Computed values

HSE06 run on Ge4SeS3 (P-1, #2), substitutional Hf on the Ge site, chemically ordered alloy, 2i site, 3 S neighbors, mean bond length 2.44 Å finished: Hf–S nearest-neighbour bond length for charge +2 = 2.52 angstrom, Hf dopant offset from the lattice site at q = +2 = 0.41 angstrom, Hf–S nearest-neighbour bond length for charge +1 = 2.56 angstrom, Hf dopant offset from the lattice site at q = +1 = 0.41 angstrom, Hf–S nearest-neighbour bond length for charge 0 = 2.49 angstrom, Hf dopant offset from the lattice site at q = 0 = 0.45 angstrom